[DFT (PBEsol)] As2Ga2InP (space group P3m1): enthalpy of formation = -0.27 eV/atom
[r2SCAN meta-GGA] Y3Li4Ge4 (space group Immm): enthalpy of formation = -0.76 eV/atom